Relaxed structures from a DFT study of Ru on Al's site in InAlP2 (P-4m2)

They can include metastable forms and reference structures, such as a clean host or a free molecule. Learned potentials proposed many of the starting structures, and made any amorphous part.

A periodic cell (Al11In12P24Ru, charge -1), relaxed in r2SCAN:
48
Lattice="-4.0164 -8.0328 -5.6938 4.0164 -8.0328 5.6938 -8.0328 4.0164 5.6938" pbc="T T T"
In -4.046 -7.988 -5.639
Al -6.155 -6.021 -2.837
P -2.006 -7.848 -1.696
P -2.017 -4.203 -1.699
P -6.048 -8.041 -1.559
P -2.011 -12.023 -1.545
P -6.062 -4.008 -1.55
In -3.973 -8.005 -0.078
In -3.976 -4.061 -0.074
In -4.024 -12.038 0.007
In -8.018 -8.031 0.038
In -0.027 -12.077 0.055
In -8.01 -3.969 0.08
P -4.029 -10.01 1.533
P -0.034 -10.009 1.529
P -4.013 -6.035 1.544
P 0.004 -6.021 1.539
P -3.927 -2.041 1.505
P 0.024 -2.03 1.523
P -7.997 -6.026 1.583
P -0.124 -14.046 1.671
P -7.927 -2.007 1.705
Ru -10.051 -2.01 2.592
Al 1.971 -10.092 2.84
Al -2.03 -10.04 2.84
Al -10.027 -5.969 2.837
Al -2.006 -6.031 2.837
Al 1.995 -6.024 2.848
Al -5.884 -2.018 2.845
Al -1.964 -2.011 2.834
Al -6.014 -10.03 2.884
Al -5.991 -6.04 2.884
P 1.998 -8.052 4.145
P -2.027 -8.039 4.149
P -2.008 -4.019 4.136
P -6.024 -12.027 4.204
P -6.014 -8.042 4.208
P -5.984 -4.019 4.154
P -5.987 -0.009 4.154
In -8.073 -3.988 5.619
In -8.077 -0.022 5.615
In -0.011 -8.035 5.698
In -4 -4.021 5.724
In -3.993 -8.069 5.776
P -0.097 -6.016 7.243
P -4.035 -6.015 7.28
P -4.008 -2.009 7.281
Al -2.049 -6.01 8.596

A periodic cell (Al11In12P24Ru, charge -1, atomic moments summing to 1.4 μB), relaxed in r2SCAN:
48
Lattice="-4.0164 -8.0328 -5.6938 4.0164 -8.0328 5.6938 -8.0328 4.0164 5.6938" pbc="T T T"
In -4.02 -7.986 -5.634
Al -6.061 -6.018 -2.846
Ru -2.008 -6.023 -2.845
P -2.018 -8.031 -1.665
P -2.022 -4.013 -1.663
P -6.039 -8.042 -1.565
P -2.003 -12.07 -1.541
P -6.056 -4.012 -1.547
In -3.987 -8.039 -0.061
In -3.99 -4.016 -0.059
In -8.024 -8.038 0.009
In -0.003 -12.072 0.053
In -8.022 -3.983 0.069
P -4.026 -10.03 1.544
P -0.017 -10.009 1.543
P -4.006 -6.031 1.515
P -0.006 -6.024 1.511
P -3.989 -2.016 1.527
P 0.006 -2.026 1.537
P -8.013 -6.042 1.564
P 0.001 -14.042 1.657
P -8.037 -2.006 1.659
Al -2.019 -10.041 2.846
Al 1.991 -9.999 2.847
Al -10.036 -6.061 2.841
Al -5.998 -6.043 2.849
Al -2.006 -6.034 2.823
Al 1.992 -6.023 2.831
Al -5.984 -2.014 2.837
Al -1.993 -2.012 2.831
Al -6.019 -10.038 2.875
P -2.027 -8.033 4.143
P -6 -4.027 4.134
P -2.005 -4.023 4.124
P -6.009 -0.004 4.143
P -6.022 -12.037 4.188
P -6.016 -8.037 4.178
P 2.013 -8.004 4.156
In -8.069 -4.02 5.623
In -8.076 0.009 5.626
In -0.008 -8.025 5.69
In -4.003 -4.019 5.698
In -0.005 -4.018 5.695
In -4.009 -8.06 5.763
P -4.018 -6.005 7.266
P -0.037 -6.019 7.25
P -4.01 -2.012 7.259
Al -2.022 -6.009 8.576

A periodic cell (Al11In12P24Ru, charge +1), relaxed in r2SCAN:
48
Lattice="-4.0164 -8.0328 -5.6938 4.0164 -8.0328 5.6938 -8.0328 4.0164 5.6938" pbc="T T T"
Al -6.017 -6.022 -2.81
Ru -2.01 -6.022 -2.843
P -6.037 -8.043 -1.557
P -2.028 -7.949 -1.617
P -2.016 -4.088 -1.615
P -2.006 -12.038 -1.544
P -6.026 -4.002 -1.543
In -4.041 -8.022 0.001
In -12.02 -4.028 -0.012
In -8.043 -4.03 0.005
In -4.029 -4.033 0.011
P -4.001 -10.035 1.54
P -0.011 -10.028 1.544
P -4.042 -2.015 1.545
P -0.032 -2.012 1.544
P 0.084 -14.047 1.604
P -8.031 -6.027 1.553
P -4.016 -6.03 1.555
P -0.009 -6.024 1.563
P -8.127 -2.006 1.608
Al -6.014 -10.034 2.835
Al -10.05 -6.028 2.804
Al -6.024 -6.028 2.848
Al -2.01 -10.034 2.852
Al -2.019 -6.032 2.864
Al -6.035 -2.016 2.88
Al -2.033 -2.018 2.852
P -6.009 -12.044 4.13
P -6.019 -8.035 4.136
P -6.028 -4.027 4.144
P -2.013 -4.02 4.141
P -6.02 0.003 4.138
P -2.011 -8.045 4.158
P 2.016 -8.04 4.154
In -8.016 -8.011 5.684
In -4.03 -8.012 5.697
In 0.003 -8.032 5.7
In -8.031 -3.994 5.685
In -4.014 -4.009 5.696
In -0.004 -4.014 5.692
In -8.022 -0.014 5.688
In -4.019 -0.007 5.703
P -3.992 -6.016 7.248
P 0.033 -6.02 7.24
P -4.015 -2.008 7.254
Al -6.014 -6.014 8.498
Al -1.98 -6.024 8.54
Al -6.023 -2.008 8.533

A periodic cell (Al11In12P24Ru, charge +3), relaxed in r2SCAN:
48
Lattice="-4.0164 -8.0328 -5.6938 4.0164 -8.0328 5.6938 -8.0328 4.0164 5.6938" pbc="T T T"
Al -6.043 -6.03 -2.785
Ru -2.021 -6.023 -2.837
P -2.021 -12.054 -1.551
P -2.019 -7.954 -1.639
P -2.026 -4.085 -1.63
P -6.027 -8.042 -1.54
P -6.001 -3.993 -1.535
In -4.05 -8.012 0.027
In -8.045 -4.058 -0.044
In -4.036 -4.034 0.052
P -0.002 -10.053 1.542
P -3.979 -10.04 1.533
P -8.045 -6.01 1.558
P -4.019 -6.03 1.576
P -0.023 -6.029 1.576
P -4.028 -1.999 1.556
P -0.041 -1.997 1.561
P 0.09 -14.044 1.656
P -8.154 -1.998 1.679
Al -6.003 -10.025 2.803
Al -1.998 -10.036 2.843
Al -10.062 -6.048 2.806
Al -6.03 -6.024 2.841
Al -2.029 -6.028 2.877
Al -6.004 -2.007 2.904
Al -2.037 -2.016 2.87
P -6.002 -12.03 4.1
P -6.023 -8.04 4.111
P 2.004 -8.039 4.147
P -6.04 -4.031 4.137
P -6.028 0.021 4.134
P -1.989 -8.056 4.161
P -2.011 -4.02 4.152
In -8.018 -8.001 5.633
In -4.027 -7.98 5.632
In 0.012 -8.026 5.71
In -8.013 -3.994 5.698
In -4.018 -4.008 5.678
In -0.005 -4.016 5.693
In -8.015 -0.015 5.701
In -4.026 -0.014 5.691
P 0.044 -6.017 7.242
P -3.992 -6.035 7.256
P -4.021 -2.012 7.253
Al -6.016 -6.007 8.496
Al -1.964 -6.02 8.528
Al -6.028 -2.014 8.534
In -3.988 -4.059 11.326

A periodic cell (Al11In12P24Ru, charge +3, atomic moments summing to 1.4 μB), relaxed in r2SCAN:
48
Lattice="-4.0164 -8.0328 -5.6938 4.0164 -8.0328 5.6938 -8.0328 4.0164 5.6938" pbc="T T T"
Al -6.064 -6.015 -2.786
Ru -2.015 -6.026 -2.83
P -6.03 -8.047 -1.568
P -2.017 -7.962 -1.624
P -2.023 -4.101 -1.626
P -2.019 -12.051 -1.535
P -6.025 -3.991 -1.543
In -4.064 -8.031 0.015
In -8.052 -4.062 -0.018
In -4.058 -4.045 0.036
P -3.989 -10.042 1.535
P -4.036 -2.012 1.535
P -0.008 -10.039 1.56
P -8.036 -6.025 1.557
P -4.01 -6.044 1.557
P -0.013 -6.032 1.567
P -8.159 -1.996 1.641
P -0.037 -2.017 1.554
P 0.098 -14.056 1.652
Al -6.005 -10.027 2.816
Al -10.052 -6.061 2.8
Al -6.02 -6.03 2.839
Al -2.014 -10.026 2.852
Al -2.02 -6.032 2.868
Al -6.001 -2.015 2.89
Al -2.042 -2.026 2.858
P -6.008 -12.028 4.121
P -6.016 -8.043 4.13
P -6.031 -4.032 4.127
P -2.015 -4.027 4.142
P -6.025 0.013 4.121
P -2 -8.046 4.163
P 2.01 -8.02 4.162
In -8.011 -7.982 5.656
In -4.023 -7.969 5.661
In 0.004 -8.025 5.707
In -7.997 -3.997 5.696
In -4.016 -3.994 5.68
In -0.016 -4.016 5.693
In -7.986 -0.022 5.701
In -4.023 -0.005 5.684
In -7.997 3.971 5.663
P 0.028 -6.016 7.241
P -4.013 -2.003 7.245
P -3.994 -6.013 7.26
Al -6.01 -5.973 8.498
Al -1.974 -6.013 8.536
Al -6.014 -2 8.528

A periodic cell (Al11In12P24Ru, charge -3, atomic moments summing to 1.3 μB), relaxed in r2SCAN:
48
Lattice="-4.0164 -8.0328 -5.6938 4.0164 -8.0328 5.6938 -8.0328 4.0164 5.6938" pbc="T T T"
Al -6.073 -6.024 -2.882
Al -2.004 -9.968 -2.798
P -1.99 -7.871 -1.697
P -2.004 -4.16 -1.693
P -2.026 -12.034 -1.567
P -6.022 -4.035 -1.561
P -6.019 -8.02 -1.537
In -3.906 -8.037 -0.067
In -0.089 -8.044 -0.055
In -3.922 -4.012 -0.071
In -0.092 -3.975 -0.062
In -4.014 -12.047 0.015
In -8.018 -8.019 0.025
In -0.04 -16 0.058
In -0.039 -12.103 0.051
In -7.99 -3.963 0.06
P -0.018 -10.041 1.545
P -4.005 -6.027 1.539
P -0.003 -6.007 1.52
P -0.072 -14.049 1.61
P -4.039 -10.038 1.57
P -8.012 -6.022 1.584
P -7.96 -2.022 1.636
P -3.949 -2.01 1.556
P 0.03 -1.99 1.558
Ru -10.044 -2.002 2.625
Al -2.011 -10.063 2.846
Al -1.995 -6.024 2.824
Al 1.972 -6.023 2.845
Al -5.957 -2.01 2.825
Al -6.025 -10.05 2.896
Al 1.966 -10.104 2.891
Al -5.993 -6.035 2.868
Al -1.962 -1.983 2.851
P -2.016 -8.032 4.123
P 1.986 -8.04 4.124
P -2.008 -4.012 4.145
P -6.032 -12.05 4.197
P -6.024 -8.041 4.187
P -6.011 -4.016 4.155
P -6.012 -0.008 4.165
In -0.009 -8.039 5.694
In -4.021 -4.035 5.719
In -3.998 -8.104 5.767
P -4.048 -6.032 7.273
P -0.081 -6.026 7.255
P -4.017 -2.012 7.274
Al -2.056 -6.021 8.585

A periodic cell (Al11In12P24Ru, charge -2, atomic moments summing to 0.7 μB), relaxed in r2SCAN:
48
Lattice="-4.0164 -8.0328 -5.6938 4.0164 -8.0328 5.6938 -8.0328 4.0164 5.6938" pbc="T T T"
In -4.046 -7.968 -5.605
Al -6.133 -6.018 -2.855
Al -1.997 -10.021 -2.825
P -2 -7.92 -1.726
P -2.02 -4.13 -1.733
P -6.042 -8.037 -1.562
P -2.011 -12.054 -1.548
P -6.068 -4.014 -1.549
In -3.94 -8.029 -0.101
In -3.954 -4.042 -0.101
In -0.077 -4.01 -0.101
In -4.021 -12.045 0.006
In -8.014 -8.031 0.033
In -0.03 -12.079 0.074
In -8.004 -3.969 0.105
P -4.041 -10.02 1.541
P -0.029 -10.002 1.541
P -4.003 -6.037 1.52
P -0.003 -6.019 1.508
P -3.934 -2.032 1.51
P 0.029 -2.03 1.532
P -7.997 -6.042 1.592
P -0.106 -14.031 1.673
P -7.937 -2.011 1.703
Ru -10.046 -2.009 2.627
Al -2.031 -10.046 2.84
Al -2.001 -6.033 2.82
Al 1.981 -6.025 2.839
Al -5.901 -2.017 2.835
Al -1.963 -2.005 2.828
Al 1.967 -10.054 2.872
Al -6.018 -10.037 2.898
Al -5.978 -6.046 2.874
P -2.034 -8.035 4.141
P -2.006 -4.019 4.129
P -6.025 -12.029 4.221
P -6.013 -8.041 4.213
P 2.005 -8.019 4.152
P -5.981 -4.023 4.151
P -5.991 -0.009 4.157
In -8.097 -4.012 5.6
In -0.014 -8.03 5.692
In -3.998 -4.026 5.722
In -3.994 -8.081 5.803
P -4.04 -6.008 7.289
P -0.1 -6.018 7.252
P -4.01 -2.011 7.28
Al -2.054 -6.005 8.605

A periodic cell (Al11In12P24Ru, charge -2, atomic moments summing to 2 μB), relaxed in r2SCAN with forces of up to 0.11 eV/Å left:
48
Lattice="-4.0164 -8.0328 -5.6938 4.0164 -8.0328 5.6938 -8.0328 4.0164 5.6938" pbc="T T T"
Al -5.998 -6.026 -2.883
Al -2.012 -10.009 -2.819
P -2.021 -12.048 -1.571
P -2.007 -7.989 -1.596
P -2.004 -4.053 -1.598
P -6.01 -4.033 -1.563
P -6.02 -8.024 -1.543
In -0.02 -16.014 0.025
In -4.015 -12.051 0.003
In -0.025 -12.095 0.022
In -0.053 -8.053 -0.02
In -8.031 -8.019 0.003
In -3.962 -8.042 -0.021
In -8 -3.973 0.022
In -3.962 -3.993 -0.028
In -0.051 -3.976 -0.022
P 0.005 -10.052 1.548
P -4.015 -6.018 1.541
P -0.005 -6.014 1.526
P 0.038 -14.053 1.587
P -4.024 -10.048 1.569
P -8.032 -6.018 1.56
P -8.064 -2.013 1.591
P -4.011 -1.996 1.567
P 0.006 -1.985 1.56
Al -1.994 -10.061 2.844
Al -6.018 -6.03 2.849
Al -2.003 -6.024 2.827
Al 1.984 -6.024 2.836
Ru -10.036 -2.009 2.842
Al -6.045 -2.005 2.824
Al -1.996 -1.989 2.849
Al 1.997 -10.069 2.873
Al -6.027 -10.048 2.871
P -2.003 -8.033 4.118
P 2 -8.03 4.122
P -6.032 -4.017 4.141
P -2.013 -4.014 4.138
P -6.027 -12.054 4.161
P -6.026 -8.036 4.155
P -6.03 -0.001 4.151
In -4 -8.086 5.721
In 0 -8.035 5.688
In -4.028 -4.027 5.696
P -4.024 -6.031 7.248
P -0.018 -6.026 7.249
P -4.019 -2.008 7.252
Al -2.023 -6.023 8.555

A periodic cell (Al11In12P24Ru, atomic moments summing to 0.7 μB), relaxed in r2SCAN:
48
Lattice="-4.0164 -8.0328 -5.6938 4.0164 -8.0328 5.6938 -8.0328 4.0164 5.6938" pbc="T T T"
In -4.02 -8.025 -5.671
Al -6.084 -6.032 -2.824
P -6.044 -8.05 -1.554
P -2.021 -7.924 -1.639
P -2.015 -4.136 -1.642
P -2.011 -12.037 -1.542
P -6.044 -4.016 -1.546
In -0.008 -12.061 0.026
In -8.028 -8.042 0.028
In -4.012 -8.021 -0.03
In -4.005 -4.051 -0.028
In -8.025 -4.006 0.043
P -4.018 -10.03 1.539
P -0.025 -10.024 1.537
P -3.981 -2.033 1.528
P -0.004 -2.032 1.533
P -0.031 -14.058 1.633
P -8.012 -6.031 1.57
P -4.015 -6.037 1.552
P -0.001 -6.031 1.553
P -8.006 -2.009 1.647
Ru -10.042 -2.017 2.745
Al -2.022 -10.045 2.848
Al -10.039 -6.009 2.819
Al 2.002 -6.03 2.847
Al -1.995 -2.022 2.844
Al -6.014 -10.038 2.866
Al -6.007 -6.04 2.87
Al -2.011 -6.037 2.851
Al -5.957 -2.022 2.861
P -2.01 -4.027 4.141
P -6.002 -0.011 4.149
P -6.018 -12.042 4.172
P 2.005 -8.052 4.15
P -6.017 -8.044 4.178
P -2.017 -8.047 4.152
P -6.004 -4.028 4.15
In -4.007 -8.043 5.737
In -0.004 -8.039 5.7
In -8.049 -3.999 5.655
In -4.006 -4.019 5.713
In -0.007 -4.019 5.701
In -8.046 -0.028 5.655
P -0.033 -6.027 7.247
P -4.013 -6.02 7.267
P -4.011 -2.014 7.272
Al -6.04 -6.047 8.515
Al -2.015 -6.023 8.572

A periodic cell (Al11In12P24Ru, charge +2, atomic moments summing to 0.7 μB), relaxed in r2SCAN:
48
Lattice="-4.0164 -8.0328 -5.6938 4.0164 -8.0328 5.6938 -8.0328 4.0164 5.6938" pbc="T T T"
Al -6.029 -6.024 -2.797
Ru -2.012 -6.021 -2.848
P -2.008 -12.044 -1.552
P -6.026 -8.044 -1.554
P -2.02 -7.951 -1.634
P -2.015 -4.084 -1.628
P -6.009 -3.995 -1.543
In -4.042 -8.017 0.012
In -8.039 -4.041 -0.021
In -4.029 -4.034 0.03
P -3.985 -10.037 1.533
P -0.003 -10.04 1.536
P -4.032 -2.009 1.547
P -0.032 -2.002 1.546
P 0.088 -14.046 1.626
P -8.03 -6.017 1.551
P -4.01 -6.03 1.56
P -0.011 -6.026 1.565
P -8.132 -1.999 1.639
Al -6.004 -10.03 2.815
Al -2 -10.033 2.844
Al -10.05 -6.038 2.796
Al -6.02 -6.026 2.84
Al -2.018 -6.03 2.868
Al -6.014 -2.011 2.892
Al -2.031 -2.018 2.857
P -5.999 -12.037 4.112
P -6.014 -8.037 4.119
P 2.015 -8.037 4.144
P -6.027 -4.03 4.136
P -2.006 -4.02 4.141
P -6.018 0.014 4.133
P -1.995 -8.049 4.157
In -8.01 -8.004 5.651
In -4.024 -7.993 5.662
In 0.013 -8.03 5.702
In -8.014 -3.992 5.687
In -4.008 -4.007 5.684
In 0 -4.014 5.689
In -8.01 -0.014 5.692
In -4.015 -0.008 5.695
P -3.986 -6.023 7.248
P 0.043 -6.018 7.236
P -4.011 -2.008 7.247
Al -6.011 -6.008 8.489
Al -1.966 -6.022 8.531
Al -6.018 -2.008 8.526
In -3.981 -4.043 11.344

A periodic cell (Al23In24P48Ru, charge -1, atomic moments summing to 1.4 μB), relaxed in r2SCAN:
96
Lattice="0 8.0328 11.3876 8.0328 -12.0491 0 8.0328 12.0491 0" pbc="T T T"
In 8.029 -8.069 0.059
In 0.003 0.043 0.061
In 4.016 0.037 0.06
In 4.025 3.98 0.057
P 8.03 -2.004 1.538
P 12.048 -2.005 1.538
P 8.046 2.015 1.538
P 12.026 2.013 1.541
P 8.031 6.022 1.544
P 12.044 6.023 1.544
P 8.027 10.028 1.548
P 8.025 -6.011 1.553
P 4.016 -2.024 1.552
P 4.018 6.038 1.551
P 8.039 -10.037 1.662
P 3.997 2.009 1.657
Al 6.017 -6.022 2.848
Al 10.038 -5.988 2.85
Al 6.023 -2.007 2.846
Al 10.037 -1.991 2.837
Al 6.041 2.01 2.836
Al 10.034 2.01 2.842
Al 14.026 2.01 2.842
Al 6.022 6.026 2.849
Al 10.036 6.011 2.845
Al 6.02 10.042 2.845
Ru 1.999 2.013 2.852
Al 10.036 10.01 2.851
P 2.005 0.005 4.034
P 2.008 4.017 4.033
P 6.026 -4.014 4.149
P 10.04 -3.981 4.146
P 6.037 0 4.138
P 10.041 0.006 4.142
P 14.045 -0.003 4.14
P 6.034 4.019 4.141
P 10.04 4.011 4.147
P 14.044 4.02 4.141
P 6.021 8.035 4.148
P 10.039 8.004 4.15
In 3.975 0.003 5.628
In 0.041 4.026 5.633
In 3.974 4.024 5.637
In 8.07 12.049 5.637
In 8.036 -4.011 5.704
In 8.031 -0.004 5.697
In 12.051 -0.004 5.698
In 8.028 4.016 5.699
In 12.05 4.017 5.701
In 4.011 8.04 5.703
In 8.03 8.035 5.7
In 12.047 8.036 5.698
P 8.04 -6.03 7.239
P 4.008 2.008 7.203
P 4.003 6.022 7.237
P 8.03 10.05 7.236
P 12.046 10.056 7.23
P 8.035 14.065 7.204
P 8.036 -2.004 7.257
P 8.033 2.005 7.25
P 12.042 2.005 7.25
P 8.026 6.024 7.252
P 12.049 6.026 7.252
P 4.006 10.045 7.258
Al 6.018 -2.001 8.541
Al 6.007 2.002 8.524
Al 6.006 6.031 8.539
Al 10.037 6.028 8.543
Al 14.067 6.031 8.54
Al 6.024 10.043 8.541
Al 10.038 10.046 8.527
Al 6.036 14.052 8.52
Al 10.037 14.062 8.507
Al 10.036 -2.008 8.574
Al 10.037 1.991 8.56
Al 2.004 6.041 8.553
P 6.033 0.002 9.84
P 2.007 4.014 9.823
P 6.018 4.014 9.82
P 10.039 4.016 9.833
P 14.06 4.014 9.82
P 6.005 8.037 9.842
P 10.04 8.039 9.83
P 14.074 8.042 9.841
P 6.015 12.052 9.832
P 10.04 12.058 9.818
P 10.042 -0.005 9.876
P 2.009 8.038 9.872
In 4.013 4.017 11.379
In 8.023 4.015 11.379
In 12.055 4.012 11.38
In 8.024 8.042 11.377
In 12.053 8.042 11.378
In 8.031 12.052 11.372
In 12.046 12.051 11.376
In 8.032 16.066 11.379

A periodic cell (Al23In24P48Ru, charge +1), relaxed in r2SCAN:
96
Lattice="0 8.0328 11.3876 8.0328 -12.0491 0 8.0328 12.0491 0" pbc="T T T"
In 8.038 0.003 0.002
In 12.048 0.003 0
In 8.037 4.019 0.005
In 12.044 4.019 0.01
P 8.031 -6.032 1.547
P 4.022 -2.002 1.546
P 8.032 -2.011 1.545
P 12.053 -2.011 1.544
P 4.025 6.019 1.541
P 8.026 10.055 1.541
P 8.13 -10.037 1.599
P 3.905 2.009 1.609
P 8.007 2.011 1.555
P 12.066 2.008 1.555
P 8.031 6.029 1.55
P 12.05 6.03 1.553
Al 6.022 -6.019 2.846
Al 10.047 -6.035 2.811
Al 6.028 -2.012 2.844
Al 10.041 -2.023 2.835
Al 10.035 2.012 2.847
Al 6.027 6.029 2.847
Al 10.039 6.045 2.843
Al 6.02 10.04 2.844
Al 10.04 10.057 2.809
Ru 1.996 2.011 2.866
Al 6.005 2.01 2.875
Al 14.065 2.01 2.873
P 6.028 -4.015 4.141
P 10.044 -4.043 4.133
P 6.025 -0.005 4.139
P 10.044 -0.009 4.129
P 14.062 -0.002 4.141
P 2.012 0.086 4.096
P 2.015 3.934 4.1
P 6.025 4.022 4.146
P 10.044 4.031 4.139
P 14.063 4.023 4.141
P 6.027 8.035 4.138
P 10.042 8.068 4.14
In 8.037 -4.014 5.684
In 4.03 0.016 5.692
In 8.043 0.006 5.688
In 12.043 0.006 5.689
In 4.033 4 5.703
In 8.041 4.021 5.699
In 12.049 4.019 5.695
In 4.018 8.037 5.683
In 8.032 8.035 5.687
In 12.052 8.033 5.687
In 8.023 12.064 5.698
In 8.025 16.049 5.695
P 8.042 -6.027 7.23
P 8.031 -2.007 7.231
P 8.031 2.008 7.241
P 12.051 2.01 7.24
P 4.011 6.027 7.231
P 8.031 6.035 7.244
P 12.052 6.03 7.242
P 4.021 10.041 7.232
P 8.04 10.041 7.237
P 12.043 10.048 7.229
P 4.018 2 7.257
P 8.031 14.057 7.256
Al 6.028 -1.998 8.53
Al 10.041 -2.006 8.519
Al 10.041 2.016 8.531
Al 2.009 6.016 8.531
Al 6.019 6.026 8.54
Al 10.041 6.03 8.539
Al 14.062 6.02 8.536
Al 6.023 10.045 8.533
Al 10.041 10.045 8.54
Al 6.014 14.056 8.548
Al 6.036 2.009 8.553
Al 10.039 14.057 8.551
P 10.043 -0.002 9.819
P 2.011 4.02 9.835
P 6.025 4.02 9.837
P 10.041 4.018 9.83
P 14.061 4.017 9.838
P 2.01 8.037 9.817
P 6.019 8.044 9.845
P 10.043 8.039 9.834
P 14.064 8.046 9.834
P 6.023 12.04 9.848
P 10.043 12.046 9.838
P 6.027 -0.008 9.852
In 8.057 0.012 11.38
In 4.018 4.014 11.384
In 8.037 4.019 11.381
In 12.048 4.02 11.378
In 0.021 8.032 11.373
In 3.997 8.026 11.381
In 3.998 12.055 11.381
In 8.036 16.065 11.383

A periodic cell (Al23In24P48Ru, charge -2, atomic moments summing to 2 μB), relaxed in r2SCAN:
96
Lattice="0 8.0328 11.3876 8.0328 -12.0491 0 8.0328 12.0491 0" pbc="T T T"
In 8.023 -11.997 0.033
In 8.019 -8.081 0.027
In 4.017 -4 0.002
In 8.029 -4.028 0.005
In 12.055 -4.031 0.006
In 12.058 0.007 -0.001
In 4.033 0.051 0.035
In 4.037 3.965 0.03
In 8.032 8.049 0.003
P 8.033 -2.007 1.549
P 12.048 -2.008 1.549
P 8.037 2.012 1.546
P 12.042 2.012 1.548
P 8.032 6.024 1.543
P 12.05 6.024 1.542
P 8.065 -10.037 1.592
P 8.035 -6.028 1.55
P 4.011 -2.005 1.555
P 3.979 2.008 1.596
P 4.011 6.019 1.552
P 8.035 10.046 1.553
Al 6.029 -6.033 2.846
Al 6.015 -2 2.848
Ru 2.006 2.011 2.847
Al 5.994 2.009 2.809
Al 10.038 2.008 2.831
Al 14.084 2.01 2.809
Al 6.016 6.017 2.845
Al 10.04 6.013 2.843
Al 6.03 10.05 2.849
Al 10.039 -6.037 2.878
Al 10.04 -1.995 2.853
Al 10.038 10.058 2.881
P 6.026 -4.017 4.142
P 10.04 -3.996 4.147
P 2.013 0.027 4.09
P 6.016 0.006 4.139
P 10.043 0.012 4.149
P 14.072 0.007 4.139
P 2.013 3.996 4.087
P 6.015 4.012 4.136
P 10.043 4.006 4.139
P 14.07 4.012 4.138
P 6.025 8.032 4.142
P 10.041 8.011 4.141
In 8.034 -4.017 5.704
In 3.961 -0.011 5.661
In 8.016 -0.001 5.688
In 12.071 0 5.687
In 0.064 4.042 5.658
In 3.959 4.043 5.658
In 8.02 4.013 5.678
In 12.065 4.016 5.678
In 4.015 8.032 5.702
In 8.036 8.032 5.696
In 12.046 8.034 5.695
In 8.095 12.039 5.664
P 4.009 2.015 7.213
P 8.032 2.01 7.243
P 12.049 2.013 7.241
P 8.032 6.014 7.243
P 12.049 6.018 7.243
P 4.014 10.045 7.248
P 8.039 14.069 7.215
P 8.033 -6.016 7.263
P 8.036 -2.003 7.25
P 4.015 6.033 7.264
P 8.031 10.032 7.25
P 12.05 10.033 7.25
Al 6.018 -2.011 8.542
Al 6.002 2.008 8.518
Al 10.04 1.993 8.548
Al 6.023 6.031 8.543
Al 10.039 6.02 8.54
Al 14.056 6.031 8.543
Al 6.03 10.038 8.539
Al 10.039 10.036 8.539
Al 6.044 14.059 8.516
Al 10.04 14.063 8.517
Al 10.041 -2.004 8.562
Al 2.006 6.049 8.563
P 6.023 0.008 9.815
P 2.009 4.016 9.834
P 6.026 4.013 9.827
P 10.043 4.011 9.836
P 14.058 4.014 9.826
P 6.031 8.031 9.827
P 10.044 8.027 9.838
P 14.055 8.029 9.83
P 6.028 12.059 9.81
P 10.042 12.054 9.828
P 10.044 0.002 9.855
P 2.012 8.044 9.863
In 8.027 8.04 11.385
In 8.025 12.047 11.374
In 12.056 12.046 11.376

A periodic cell (Al23In24P48Ru, atomic moments summing to 0.7 μB), relaxed in r2SCAN:
96
Lattice="0 8.0328 11.3876 8.0328 -12.0491 0 8.0328 12.0491 0" pbc="T T T"
In 8.034 -12.027 0.012
In 8.037 -8.056 0.021
In 4.019 0.019 0.018
In 4.026 3.995 0.015
P 8.028 -6.032 1.546
P 4.023 -2.006 1.546
P 8.033 -2.013 1.541
P 12.049 -2.013 1.54
P 8.051 2.01 1.537
P 12.027 2.008 1.539
P 4.026 6.018 1.542
P 8.034 6.03 1.545
P 12.049 6.03 1.547
P 8.024 10.047 1.539
P 8.016 -10.045 1.633
P 4.024 2.009 1.631
Ru 2 2.011 2.747
Al 10.045 -6.064 2.822
Al 6.02 -6.025 2.847
Al 6.029 -2.007 2.845
Al 10.04 -2.026 2.837
Al 6.066 2.009 2.848
Al 10.038 2.008 2.844
Al 6.028 6.024 2.846
Al 10.039 6.046 2.842
Al 6.019 10.042 2.844
Al 10.038 10.084 2.82
Al 14.008 2.005 2.854
P 10.044 -4.051 4.132
P 6.029 -4.016 4.14
P 6.039 0 4.137
P 10.044 -0.013 4.136
P 14.048 -0.004 4.14
P 2.007 0.124 4.059
P 2.014 3.895 4.061
P 6.037 4.017 4.139
P 10.043 4.028 4.139
P 14.048 4.016 4.139
P 6.024 8.033 4.139
P 10.04 8.073 4.134
In 4.003 0.025 5.65
In 8.038 -4.021 5.69
In 8.04 -0.004 5.695
In 12.046 -0.005 5.697
In 0.019 4.001 5.654
In 4.005 4.001 5.66
In 8.038 4.017 5.698
In 12.047 4.017 5.698
In 4.015 8.031 5.689
In 8.033 8.037 5.687
In 12.049 8.038 5.686
In 8.048 12.069 5.659
P 8.042 -6.037 7.227
P 8.036 -2.013 7.24
P 4.02 2.006 7.235
P 8.036 2.004 7.246
P 12.046 2.004 7.246
P 4.008 6.015 7.228
P 8.033 6.03 7.241
P 12.05 6.03 7.24
P 4.013 10.036 7.243
P 8.036 10.051 7.224
P 12.043 10.06 7.215
P 8.031 14.062 7.234
Al 6.02 -2 8.526
Al 10.04 -2.012 8.545
Al 6.026 2.005 8.541
Al 10.04 1.998 8.55
Al 2.007 6.028 8.539
Al 6.016 6.023 8.533
Al 10.04 6.027 8.536
Al 14.064 6.021 8.531
Al 6.028 10.043 8.529
Al 10.04 10.047 8.523
Al 6.024 14.054 8.535
Al 10.04 14.061 8.527
P 6.027 -0.007 9.843
P 2.01 4.019 9.828
P 6.025 4.016 9.831
P 10.043 4.015 9.831
P 14.06 4.015 9.829
P 2.012 8.036 9.847
P 6.02 8.038 9.833
P 10.044 8.038 9.822
P 14.062 8.041 9.827
P 6.028 12.043 9.834
P 10.043 12.053 9.821
P 10.045 -0.013 9.851
In 4.016 4.02 11.381
In 8.034 4.012 11.381
In 12.052 4.012 11.38
In 8.038 8.033 11.378
In 12.046 8.033 11.379
In 8.042 12.053 11.381
In 12.041 12.053 11.385
In 8.036 16.068 11.379
